Simulation summary

Q: What does rev-vdW-DF2 give for the reaction NH2NH* → NHNH* + H* on Ru(0001) precovered with 11.8 O per nm² (1.02 nm² cell)?
A: The stretched N-H bond length in the TS geometry (bond breaking) is 1.58 Å, the transition-state imaginary-mode wavenumber with immobile slab atoms, sign dropped is 731 cm⁻¹, the q$_{Bader}$(ads) at the TS is -0.24 e and the zero-point vibrational energy correction to the forward reaction barrier is -0.23 eV.